Task: estimate the r2SCAN meta-GGA result for Mn2Ag2NiO6 [R-3] (remark: not the ground state).
Answer: maximum local spin moment 2.897 μ_B